At the HISS level, ordered Zn₀.₅Cd₁.₅InPN₄ (space group P1, no. 1) (remark: doubtful: it includes the strain energy of another functional's geometry) shows a formation energy referenced to the Pmn21 phases of Zn₂InPN₄ and Cd₂InPN₄ of 13.51 meV atom⁻¹.